DFT results

MgBa2B6O12 (space group #148); r2SCAN meta-GGA; shear modulus G 35 GPa; modulus of elasticity in tension 89 GPa
SrS3 (space group #41); HSE06 hybrid DFT; computed bandgap energy 2.07 eV